Relaxed structures from a DFT study of the ligand transfer F* + AlCl3 → Cl* + AlFCl2, which hands Cl to the added Zr atom (originally bonded to 6 F) on β-ZrF4(100) with one added ZrF4 unit

They can include metastable forms and reference structures, such as a clean host or a free molecule. Learned potentials proposed many of the starting structures, and made any amorphous part.

A slab (AlCl3F132Zr33), relaxed in r2SCAN+rVV10 with the first 54 atoms held:
169
Lattice="12.5928 0 0 3.1541 12.1914 0 0 0 30" pbc="T T F"
F 8.293 0.229 6.013
F 3.203 1.425 6
F 3.574 6.325 6.014
F 11.076 7.521 6
F 10.513 4.226 6.604
F 6.764 6.041 6.618
F 5.794 10.322 6.604
F 14.638 12.137 6.618
F 1.495 4.386 6.896
F 9.369 10.482 6.896
F 5.878 0.895 7.079
F 13.751 6.991 7.079
F 4.005 3.724 7.285
F 11.879 9.819 7.285
Zr 4.113 1.719 7.613
Zr 2.83 5.574 7.57
Zr 11.987 7.815 7.613
Zr 10.704 11.67 7.57
F 10.845 2.102 8.087
F 6.126 8.197 8.088
F 8.74 5.354 8.188
F 4.021 11.45 8.188
F 11.486 5.972 8.32
F 6.767 12.068 8.32
F 4.787 5.819 8.4
F 12.66 11.915 8.4
Zr 11.532 0.152 8.48
Zr 10.416 4.125 8.471
Zr 6.812 6.248 8.48
Zr 5.697 10.221 8.471
F 7.436 0.999 9.049
F 2.662 2.151 9
F 2.717 7.094 9.049
F 10.536 8.247 9.001
F 0.376 1.393 9.327
F 5.309 2.244 9.284
F 8.855 3.015 9.265
F 12.305 3.808 9.312
F 6.688 4.335 9.289
F 8.249 7.488 9.327
F 13.182 8.34 9.285
F 4.135 9.111 9.265
F 7.586 9.904 9.312
F 14.561 10.431 9.289
F 2.225 4.56 9.396
F 10.1 10.656 9.396
F 10.72 0.757 10.428
Zr 7.088 2.545 10.386
Zr 1.327 2.974 10.4
F 10.132 5.055 10.414
F 6.001 6.853 10.428
Zr 2.369 8.641 10.386
Zr 9.201 9.069 10.4
F 5.413 11.15 10.414
F 14.05 7.063 11.444
F 11.024 9.455 11.407
F 6.213 0.97 11.46
F 1.835 1.192 11.459
F 8.647 1.633 11.483
F 3.092 3.344 11.494
F 8.039 4.033 11.457
F 13.392 4.648 11.539
F 9.721 7.304 11.457
F 3.913 7.728 11.502
F 13.499 9.573 11.549
F 3.315 10.138 11.476
F 12.291 2.456 11.571
F 5.625 3.493 11.558
F 7.559 8.556 11.559
F 8.693 10.734 11.553
Zr 9.38 5.383 12.33
F 7.492 6.177 12.3
F 12.225 0.094 12.358
Zr 10.614 1.464 12.373
F 10.306 3.485 12.378
Zr 5.879 7.558 12.364
F 5.582 9.588 12.389
Zr 4.671 11.488 12.356
F 5.094 5.697 12.802
F 11.387 5.687 12.787
F 6.675 11.804 12.771
F 12.991 11.776 12.772
F 2.687 5.173 13.143
Zr 12.154 9.911 13.117
F 10.598 11.335 13.068
F 4.62 1.791 13.16
Zr 4.299 3.809 13.178
Zr 13.4 5.98 13.166
F 12.45 7.886 13.223
Zr 8.693 12.1 13.176
F 10.388 9.01 13.789
F 2.208 7.39 13.899
F 1.496 0.625 14.006
F 9.286 1.788 13.962
F 2.654 2.809 14.037
F 13.091 4.016 14.023
F 8.625 4.312 13.991
F 9.332 6.706 13.958
F 4.611 7.945 14.027
F 7.115 7.895 14.032
F 14.047 9.757 14.049
F 8.33 10.221 14.037
F 6.904 1.238 14.075
F 11.807 1.828 14.108
F 6.228 3.622 14.084
F 3.918 10.414 14.053
F 4.881 0.254 15.149
F 4.154 4.546 15.102
F 12.817 6.214 15.127
Zr 8.862 8.416 15.059
Zr 3.05 8.83 15.122
F 11.948 10.691 15.126
Zr 0.979 2.303 15.174
Zr 7.856 2.749 15.153
F 10.798 7.645 15.746
F 9.642 3.141 16.078
F 3.504 6.994 16.148
F 13.926 8.23 16.14
F 7.291 9.227 16.14
F 8.362 0.862 16.235
F 9.756 9.921 16.232
F 2.68 1.444 16.254
F 6.179 2.299 16.345
F 1.919 3.849 16.265
F 15.055 10.474 16.326
F 0.274 0.689 16.36
F 7.517 4.401 16.41
F 8.365 6.981 16.447
F 4.672 9.207 16.415
F 12.174 3.111 16.454
Zr 3.358 5.142 17.043
Zr 12.322 7.193 17.021
Zr 11.213 11.147 17.027
Zr 4.574 1.209 17.075
F 5.419 5.492 17.114
F 11.447 5.397 17.217
F 12.165 9.312 17.268
F 6.908 11.5 17.297
F 6.328 0.005 17.388
F 4.088 3.207 17.432
F 14.054 6.01 17.353
F 13.079 11.592 17.831
Zr 6.126 9.699 17.873
Zr 10.637 3.493 17.956
Zr 7.307 5.83 17.968
F 6.193 7.628 17.956
F 4.548 11.18 17.992
Zr 15.19 11.787 17.974
F 11.392 1.511 18.178
F 9.204 5.032 18.204
F 10.605 7.679 18.206
F 9.113 2.526 18.606
F 8.081 9.499 18.558
F 10.518 10.395 18.792
F 4.51 1.147 18.949
F 3.472 5.404 18.9
Cl 2.57 9.15 18.949
F 12.878 7.307 19.071
F 8.226 7.121 19.346
F 6.689 4.757 19.37
F 11.668 3.918 19.478
F 5.712 9.582 19.703
Zr 9.626 8.65 19.816
F 15.375 11.946 19.835
Al 13.706 8.214 20.311
F 10.313 7.29 20.932
Cl 12.246 9.637 20.935
F 8.943 9.761 21.172
Cl 2.028 7.018 21.717

A slab (AlCl3F132Zr33), relaxed in r2SCAN+rVV10 with the first 54 atoms held:
169
Lattice="12.5928 0 0 3.1541 12.1914 0 0 0 30" pbc="T T F"
F 8.293 0.229 6.013
F 3.203 1.425 6
F 3.574 6.325 6.014
F 11.076 7.521 6
F 10.513 4.226 6.604
F 6.764 6.041 6.618
F 5.794 10.322 6.604
F 14.638 12.137 6.617
F 1.495 4.386 6.896
F 9.369 10.482 6.896
F 5.878 0.895 7.079
F 13.751 6.991 7.079
F 4.005 3.724 7.285
F 11.879 9.819 7.285
Zr 4.113 1.719 7.613
Zr 2.83 5.574 7.57
Zr 11.987 7.815 7.613
Zr 10.704 11.67 7.57
F 10.845 2.102 8.087
F 6.126 8.197 8.088
F 8.74 5.354 8.188
F 4.021 11.45 8.188
F 11.486 5.972 8.32
F 6.767 12.068 8.32
F 4.787 5.819 8.4
F 12.66 11.915 8.4
Zr 11.532 0.152 8.48
Zr 10.416 4.125 8.471
Zr 6.812 6.248 8.48
Zr 5.697 10.221 8.471
F 7.436 0.999 9.049
F 2.662 2.151 9
F 2.717 7.094 9.049
F 10.536 8.247 9.001
F 0.376 1.393 9.327
F 5.309 2.244 9.284
F 8.855 3.015 9.265
F 12.305 3.808 9.312
F 6.688 4.335 9.289
F 8.249 7.488 9.327
F 13.182 8.34 9.285
F 4.135 9.111 9.265
F 7.586 9.904 9.312
F 14.561 10.431 9.289
F 2.225 4.56 9.396
F 10.1 10.656 9.396
F 10.72 0.757 10.428
Zr 7.088 2.545 10.386
Zr 1.327 2.974 10.4
F 10.132 5.055 10.414
F 6.001 6.853 10.428
Zr 2.369 8.641 10.386
Zr 9.201 9.069 10.4
F 5.413 11.15 10.414
F 14.085 7.057 11.449
F 10.996 9.464 11.45
F 6.205 0.966 11.457
F 1.825 1.187 11.453
F 8.642 1.641 11.481
F 3.103 3.328 11.475
F 5.619 3.489 11.543
F 8.029 4.052 11.46
F 9.708 7.302 11.456
F 3.93 7.746 11.509
F 13.503 9.586 11.545
F 3.316 10.143 11.476
F 8.686 10.746 11.536
F 12.283 2.45 11.56
F 13.393 4.629 11.555
F 7.557 8.559 11.567
Zr 9.385 5.39 12.341
Zr 4.664 11.482 12.346
F 12.212 0.087 12.379
Zr 10.609 1.467 12.36
F 10.3 3.488 12.374
F 7.496 6.193 12.355
Zr 5.893 7.56 12.373
F 5.579 9.586 12.407
F 11.391 5.695 12.744
F 12.967 11.782 12.747
F 5.088 5.698 12.772
F 6.668 11.802 12.755
F 2.68 5.165 13.116
F 10.569 11.292 13.135
F 4.609 1.787 13.178
Zr 4.298 3.81 13.151
Zr 13.386 5.99 13.184
F 12.496 7.906 13.156
Zr 12.172 9.92 13.152
Zr 8.679 12.08 13.173
F 10.475 8.95 13.879
F 1.506 0.627 13.973
F 6.887 1.258 13.99
F 9.291 1.776 13.957
F 2.638 2.812 14.002
F 6.226 3.653 14.048
F 8.642 4.319 14.004
F 9.39 6.73 13.977
F 2.22 7.343 13.951
F 4.611 7.911 14.031
F 14.115 9.752 14.041
F 8.286 10.144 13.974
F 11.809 1.878 14.068
F 13.086 4.06 14.07
F 7.099 7.923 14.095
F 3.935 10.412 14.078
F 4.866 0.178 15.145
Zr 0.984 2.298 15.124
Zr 7.832 2.725 15.115
F 4.123 4.567 15.075
F 12.687 6.322 15.078
Zr 8.882 8.436 15.09
Zr 3.072 8.803 15.108
F 12.051 10.7 15.129
F 9.78 10.209 15.966
F 9.615 3.097 16.104
F 10.609 7.803 16.125
F 13.905 8.273 16.127
F 0.192 0.675 16.195
F 8.203 0.901 16.179
F 2.646 1.367 16.229
F 6.065 2.274 16.23
F 3.532 7.06 16.238
F 1.931 3.755 16.27
F 8.245 6.85 16.304
F 4.813 9.253 16.326
F 7.454 4.302 16.404
F 12.168 3.08 16.457
F 7.535 9.209 16.455
F 15.181 10.312 16.495
Zr 3.342 5.113 17.015
Zr 11.183 11.196 17.048
Zr 4.534 1.171 17.069
F 5.396 5.473 17.066
F 11.492 5.451 17.234
F 14.058 5.923 17.181
Zr 12.407 7.269 17.174
F 13.226 11.825 17.213
F 4.072 3.182 17.408
F 12.168 9.447 17.388
F 6.879 11.442 17.385
F 6.265 0.052 17.458
Zr 10.721 3.559 17.925
Zr 7.28 5.772 17.869
F 6.205 7.594 17.938
Zr 6.011 9.667 17.934
Zr 15.154 11.846 17.862
F 4.509 11.286 18.05
F 9.206 5.012 18.09
F 11.688 1.552 18.423
F 10.087 10.061 18.459
F 9.276 2.542 18.632
F 10.725 7.519 18.685
F 13.265 7.561 18.827
F 3.445 5.344 18.874
F 4.397 1.164 18.952
F 8.269 7.055 19.206
F 7.684 9.519 19.183
F 6.717 4.72 19.319
Cl 8.454 0.096 19.542
F 11.644 4.046 19.502
F 5.033 9.3 19.504
F 14.752 11.008 19.498
Zr 9.464 8.606 19.834
Cl 11.879 9.149 20.943
F 9.388 10.528 20.898
Al 10.986 11.101 21.248
F 9.16 7.912 21.554
Cl 11.221 12.085 23.044

A slab (AlCl3F132Zr33), relaxed in r2SCAN+rVV10 with the first 54 atoms held:
169
Lattice="12.5928 0 0 3.1541 12.1914 0 0 0 30" pbc="T T F"
F 8.293 0.229 6.013
F 3.203 1.425 6
F 3.574 6.325 6.014
F 11.076 7.521 6
F 10.513 4.226 6.604
F 6.764 6.041 6.618
F 5.794 10.322 6.604
F 14.638 12.137 6.617
F 1.495 4.386 6.896
F 9.369 10.482 6.896
F 5.878 0.895 7.079
F 13.751 6.991 7.079
F 4.005 3.724 7.285
F 11.879 9.819 7.285
Zr 4.113 1.719 7.613
Zr 2.83 5.574 7.57
Zr 11.987 7.815 7.613
Zr 10.704 11.67 7.57
F 10.845 2.102 8.087
F 6.126 8.197 8.088
F 8.74 5.354 8.188
F 4.021 11.45 8.188
F 11.486 5.972 8.32
F 6.767 12.068 8.32
F 4.787 5.819 8.4
F 12.66 11.915 8.4
Zr 11.532 0.152 8.48
Zr 10.416 4.125 8.471
Zr 6.812 6.248 8.48
Zr 5.697 10.221 8.471
F 7.436 0.999 9.049
F 2.662 2.151 9
F 2.717 7.094 9.049
F 10.536 8.247 9.001
F 0.376 1.393 9.327
F 5.309 2.244 9.284
F 8.855 3.015 9.265
F 12.305 3.808 9.312
F 6.688 4.335 9.289
F 8.249 7.488 9.327
F 13.182 8.34 9.285
F 4.135 9.111 9.265
F 7.586 9.904 9.312
F 14.561 10.431 9.289
F 2.225 4.56 9.396
F 10.1 10.656 9.396
F 10.72 0.757 10.428
Zr 7.088 2.545 10.386
Zr 1.327 2.974 10.4
F 10.132 5.055 10.414
F 6.001 6.853 10.428
Zr 2.369 8.641 10.386
Zr 9.201 9.069 10.4
F 5.413 11.15 10.414
F 14.066 7.061 11.441
F 11.012 9.422 11.427
F 6.206 0.969 11.454
F 1.838 1.195 11.456
F 8.641 1.632 11.487
F 3.091 3.35 11.505
F 8.033 4.038 11.464
F 13.403 4.645 11.546
F 9.706 7.297 11.453
F 3.924 7.743 11.502
F 3.318 10.149 11.459
F 8.671 10.729 11.546
F 12.282 2.463 11.556
F 5.62 3.492 11.551
F 7.55 8.557 11.557
F 13.513 9.578 11.573
F 12.228 0.106 12.349
Zr 9.38 5.386 12.338
F 7.488 6.178 12.328
Zr 4.668 11.488 12.347
Zr 10.61 1.469 12.365
F 10.294 3.486 12.374
Zr 5.889 7.56 12.37
F 5.578 9.595 12.421
F 5.09 5.694 12.783
F 11.387 5.679 12.782
F 6.677 11.804 12.77
F 13.003 11.781 12.779
F 10.594 11.326 12.984
Zr 12.152 9.921 13.127
F 4.639 1.789 13.167
Zr 4.308 3.81 13.178
F 2.684 5.17 13.183
Zr 13.396 5.988 13.176
F 12.451 7.889 13.192
Zr 8.694 12.089 13.171
F 9.356 6.739 13.948
F 2.22 7.416 13.88
F 10.451 9.029 13.905
F 1.503 0.623 13.991
F 9.288 1.796 13.972
F 2.68 2.792 14.044
F 13.092 4.01 14.018
F 8.643 4.331 14.019
F 4.616 7.92 14.02
F 3.833 10.415 14.023
F 6.914 1.197 14.082
F 11.801 1.87 14.067
F 6.253 3.611 14.063
F 7.122 7.914 14.055
F 8.359 10.206 14.058
F 13.981 9.762 14.156
F 4.856 0.23 15.146
Zr 0.98 2.307 15.141
F 4.195 4.562 15.106
F 12.826 6.231 15.111
Zr 8.871 8.399 15.117
Zr 3.068 8.808 15.117
F 11.874 10.865 15.081
Zr 7.855 2.742 15.158
F 10.707 7.625 15.899
F 9.634 3.154 16.127
F 12.689 0.693 16.18
F 1.937 3.833 16.224
F 3.581 7.032 16.195
F 14.001 8.192 16.179
F 4.79 9.335 16.226
F 8.312 0.932 16.265
F 2.595 1.399 16.286
F 6.127 2.252 16.299
F 7.318 9.17 16.269
F 9.718 9.951 16.286
F 7.462 4.34 16.449
F 8.333 6.884 16.426
F 12.188 3.11 16.484
F 15.074 10.353 16.494
Zr 3.37 5.13 17.042
Zr 11.2 11.188 17
Zr 4.53 1.168 17.058
Zr 12.398 7.237 17.131
F 12.153 9.399 17.096
F 5.433 5.521 17.181
F 11.48 5.429 17.348
F 14.096 5.946 17.331
F 6.888 11.462 17.288
F 4.077 3.173 17.375
F 9.466 12.183 17.453
F 13.088 11.733 17.703
Zr 5.981 9.68 17.903
F 4.544 11.383 17.9
Zr 15.183 11.83 17.899
Zr 10.732 3.472 17.987
Zr 7.337 5.784 17.983
F 6.365 7.62 18.085
F 9.185 4.868 18.227
F 11.789 1.554 18.438
F 10.61 7.776 18.366
F 9.344 2.298 18.601
F 7.913 9.539 18.748
F 13.064 7.655 18.849
F 4.446 9.02 18.817
F 10.628 10.343 18.839
F 4.513 1.161 18.942
F 3.468 5.241 18.912
F 8.469 7.023 19.323
F 6.718 4.83 19.475
F 11.568 3.976 19.602
F 15.05 11.145 19.638
Zr 9.56 8.736 19.778
Cl 5.971 11.077 20.367
F 9.078 10.612 20.818
F 10.733 8.313 21.171
Cl 7.647 8.368 21.727
Al 7.583 10.546 21.702
Cl 7.589 11.578 23.488

A slab (ClF131Zr33), relaxed in r2SCAN+rVV10 with the first 54 atoms held:
165
Lattice="12.5928 0 0 3.1541 12.1914 0 0 0 30" pbc="T T F"
F 8.293 0.229 6.013
F 3.203 1.425 6
F 3.574 6.325 6.014
F 11.076 7.521 6
F 10.513 4.226 6.604
F 6.764 6.041 6.618
F 5.794 10.322 6.604
F 14.638 12.137 6.618
F 1.495 4.386 6.896
F 9.369 10.482 6.896
F 5.878 0.895 7.079
F 13.751 6.991 7.079
F 4.005 3.724 7.285
F 11.879 9.819 7.285
Zr 4.113 1.719 7.613
Zr 2.83 5.574 7.57
Zr 11.987 7.815 7.613
Zr 10.704 11.67 7.57
F 10.845 2.102 8.087
F 6.126 8.197 8.088
F 8.74 5.354 8.188
F 4.021 11.45 8.188
F 11.486 5.972 8.32
F 6.767 12.068 8.32
F 4.787 5.819 8.4
F 12.66 11.915 8.4
Zr 11.532 0.152 8.48
Zr 10.416 4.125 8.471
Zr 6.812 6.248 8.48
Zr 5.697 10.221 8.471
F 7.436 0.999 9.049
F 2.662 2.151 9
F 2.717 7.094 9.049
F 10.536 8.247 9.001
F 0.376 1.393 9.327
F 5.309 2.244 9.284
F 8.855 3.015 9.265
F 12.305 3.808 9.312
F 6.688 4.335 9.289
F 8.249 7.488 9.327
F 13.182 8.34 9.285
F 4.135 9.111 9.265
F 7.586 9.904 9.312
F 14.561 10.431 9.289
F 2.225 4.56 9.396
F 10.1 10.656 9.396
F 10.72 0.757 10.428
Zr 7.088 2.545 10.386
Zr 1.327 2.974 10.4
F 10.132 5.055 10.414
F 6.001 6.853 10.428
Zr 2.369 8.641 10.386
Zr 9.201 9.069 10.4
F 5.413 11.15 10.414
F 14.059 7.061 11.437
F 11.019 9.438 11.415
F 6.193 0.976 11.453
F 1.842 1.193 11.457
F 8.64 1.626 11.483
F 3.097 3.359 11.489
F 5.618 3.497 11.549
F 8.038 4.03 11.464
F 9.713 7.304 11.455
F 3.924 7.739 11.511
F 3.32 10.139 11.477
F 8.675 10.731 11.546
F 12.291 2.454 11.566
F 13.408 4.636 11.558
F 7.551 8.556 11.553
F 13.514 9.58 11.566
Zr 9.384 5.389 12.329
F 7.491 6.172 12.307
F 12.229 0.095 12.352
Zr 10.61 1.468 12.362
F 10.305 3.486 12.364
Zr 5.892 7.558 12.374
F 5.583 9.592 12.414
Zr 4.671 11.484 12.352
F 5.085 5.702 12.812
F 11.389 5.688 12.774
F 6.677 11.803 12.772
F 13.003 11.783 12.771
F 10.598 11.341 12.995
Zr 12.155 9.925 13.119
F 4.62 1.794 13.184
Zr 4.297 3.809 13.17
F 2.682 5.181 13.199
Zr 13.392 5.994 13.183
F 12.448 7.896 13.196
Zr 8.694 12.092 13.17
F 2.217 7.442 13.854
F 10.43 9.034 13.853
F 1.5 0.613 13.989
F 9.289 1.803 13.96
F 2.619 2.801 13.983
F 6.252 3.636 14.039
F 13.053 4.02 14.036
F 8.654 4.331 13.997
F 9.358 6.725 13.954
F 7.146 7.896 14.034
F 8.363 10.214 14.049
F 6.905 1.232 14.051
F 11.797 1.836 14.087
F 4.638 7.945 14.054
F 14.006 9.768 14.132
F 3.892 10.402 14.076
Zr 0.974 2.304 15.129
Zr 7.846 2.763 15.127
F 4.161 4.456 15.122
F 12.86 6.25 15.116
Zr 8.897 8.402 15.104
Zr 3.051 8.799 15.124
F 11.9 10.828 15.071
F 4.888 0.235 15.154
F 10.747 7.655 15.832
F 9.608 3.156 16.123
F 3.496 6.936 16.094
F 0.228 0.681 16.238
F 8.277 0.944 16.214
F 2.664 1.42 16.226
F 1.901 3.807 16.249
F 13.986 8.225 16.223
F 7.29 9.192 16.156
F 6.124 2.31 16.303
F 9.734 9.973 16.285
F 7.471 4.403 16.368
F 15.084 10.408 16.432
F 12.151 3.062 16.483
F 8.345 6.939 16.469
F 4.653 9.154 16.494
Zr 3.333 5.114 17.045
Zr 11.21 11.226 16.987
Zr 4.549 1.2 17.058
F 5.402 5.51 17.09
Zr 12.352 7.242 17.163
F 12.109 9.425 17.161
F 11.456 5.41 17.296
F 6.881 11.474 17.275
F 6.302 0.011 17.423
F 14.06 5.937 17.369
F 4.056 3.182 17.457
F 13.146 11.816 17.519
Zr 7.281 5.763 17.947
Zr 6.139 9.677 17.884
Zr 15.193 11.815 17.902
Zr 10.708 3.475 17.979
F 6.251 7.598 18.018
F 4.527 11.198 18.054
F 9.156 4.885 18.213
F 10.529 7.726 18.278
F 11.792 1.524 18.474
F 9.332 2.29 18.591
F 8.09 9.474 18.572
F 4.441 1.103 18.934
F 3.514 5.371 18.896
F 12.999 7.651 18.887
F 6.639 4.624 19.291
F 8.234 6.939 19.449
Cl 10.888 10.683 19.48
F 14.867 10.942 19.53
F 11.562 3.986 19.579
F 5.647 9.545 19.693
Zr 9.504 8.507 19.932
F 10.68 7.598 21.078
F 8.479 9.331 21.285

A slab (AlCl3F132Zr33), relaxed in r2SCAN+rVV10 with the first 54 atoms held:
169
Lattice="12.5928 0 0 3.1541 12.1914 0 0 0 30" pbc="T T F"
F 8.293 0.229 6.013
F 3.203 1.425 6
F 3.574 6.325 6.014
F 11.076 7.521 6
F 10.513 4.226 6.604
F 6.764 6.041 6.618
F 5.794 10.322 6.604
F 14.638 12.137 6.618
F 1.495 4.386 6.896
F 9.369 10.482 6.896
F 5.878 0.895 7.079
F 13.751 6.991 7.079
F 4.005 3.724 7.285
F 11.879 9.819 7.285
Zr 4.113 1.719 7.613
Zr 2.83 5.574 7.57
Zr 11.987 7.815 7.613
Zr 10.704 11.67 7.57
F 10.845 2.102 8.087
F 6.126 8.197 8.088
F 8.74 5.354 8.188
F 4.021 11.45 8.188
F 11.486 5.972 8.32
F 6.767 12.068 8.32
F 4.787 5.819 8.4
F 12.66 11.915 8.4
Zr 11.532 0.152 8.48
Zr 10.416 4.125 8.471
Zr 6.812 6.248 8.48
Zr 5.697 10.221 8.471
F 7.436 0.999 9.049
F 2.662 2.151 9
F 2.717 7.094 9.049
F 10.536 8.247 9.001
F 0.376 1.393 9.327
F 5.309 2.244 9.284
F 8.855 3.015 9.265
F 12.305 3.808 9.312
F 6.688 4.335 9.289
F 8.249 7.488 9.327
F 13.182 8.34 9.285
F 4.135 9.111 9.265
F 7.586 9.904 9.312
F 14.561 10.431 9.289
F 2.225 4.56 9.396
F 10.1 10.656 9.396
F 10.72 0.757 10.428
Zr 7.088 2.545 10.386
Zr 1.327 2.974 10.4
F 10.132 5.055 10.414
F 6.001 6.853 10.428
Zr 2.369 8.641 10.386
Zr 9.201 9.069 10.4
F 5.413 11.15 10.414
F 6.181 0.961 11.436
F 11.009 9.468 11.434
F 1.838 1.184 11.454
F 8.637 1.627 11.48
F 3.104 3.336 11.471
F 8.037 4.041 11.455
F 14.069 7.076 11.459
F 9.723 7.312 11.457
F 3.927 7.744 11.517
F 13.5 9.591 11.545
F 3.316 10.139 11.479
F 12.295 2.444 11.57
F 5.624 3.482 11.561
F 13.393 4.631 11.555
F 7.557 8.558 11.558
F 8.695 10.733 11.554
Zr 9.39 5.399 12.323
F 7.5 6.186 12.318
F 12.222 0.085 12.365
Zr 10.613 1.468 12.359
F 10.311 3.491 12.353
Zr 5.894 7.558 12.381
F 5.582 9.583 12.406
Zr 4.668 11.478 12.353
F 5.085 5.701 12.783
F 11.389 5.695 12.764
F 6.677 11.787 12.784
F 12.989 11.785 12.779
F 2.675 5.183 13.11
Zr 12.172 9.914 13.127
F 10.596 11.335 13.117
F 4.586 1.788 13.194
Zr 4.277 3.817 13.155
Zr 13.384 5.987 13.203
F 12.466 7.897 13.197
Zr 8.691 12.094 13.165
F 6.894 1.329 13.923
F 9.302 1.819 13.943
F 2.212 7.379 13.945
F 10.442 9.006 13.856
F 1.506 0.626 13.974
F 2.608 2.826 13.99
F 13.055 4.022 14.049
F 8.638 4.335 13.962
F 9.38 6.723 13.981
F 8.351 10.196 14.037
F 11.803 1.836 14.086
F 6.184 3.682 14.069
F 4.628 7.921 14.068
F 7.146 7.902 14.057
F 14.087 9.747 14.061
F 3.939 10.394 14.086
Zr 0.975 2.296 15.128
Zr 7.825 2.778 15.072
F 4.062 4.558 15.081
F 12.806 6.244 15.117
Zr 8.91 8.419 15.117
Zr 3.058 8.8 15.141
F 12.017 10.683 15.116
F 4.99 0.217 15.174
F 10.751 7.747 15.938
F 8.221 0.916 16.058
F 9.556 3.135 16.121
F 0.282 0.672 16.228
F 2.723 1.396 16.183
F 3.437 7.024 16.211
F 13.846 8.31 16.227
F 7.367 9.207 16.22
F 9.777 10.066 16.239
F 6.165 2.294 16.314
F 1.865 3.774 16.304
F 7.438 4.444 16.252
F 15.172 10.377 16.415
F 12.109 3.037 16.471
F 8.351 6.926 16.465
F 4.736 9.18 16.482
Zr 3.296 5.117 17.037
F 5.348 5.54 17.005
Zr 11.267 11.292 16.96
Zr 4.575 1.193 17.073
F 13.295 11.911 17.144
F 11.444 5.427 17.32
Zr 12.324 7.266 17.25
F 6.942 11.448 17.335
F 4.09 3.2 17.369
F 14.027 5.962 17.365
F 6.336 0.007 17.53
F 12.002 9.513 17.508
Zr 7.221 5.707 17.869
Zr 6.175 9.649 17.933
Zr 15.222 11.811 17.879
Zr 10.686 3.459 17.967
F 6.243 7.57 17.988
F 4.549 11.2 18.106
F 9.118 4.841 18.154
F 10.454 7.681 18.437
F 11.818 1.499 18.499
F 9.343 2.235 18.575
F 8.103 9.344 18.726
F 4.301 1.176 18.927
F 3.504 5.324 18.89
F 12.969 7.593 18.986
F 11.549 11.711 18.98
F 6.568 4.42 19.072
F 14.672 10.744 19.322
F 8.04 6.709 19.509
F 11.535 3.962 19.57
F 5.587 9.467 19.707
Zr 9.343 8.15 20.156
F 10.563 9.841 20.332
Al 11.136 11.471 20.685
Cl 6.351 0.464 21.153
F 8.163 8.875 21.431
Cl 10.595 6.734 21.51
Cl 12.844 11.435 21.847
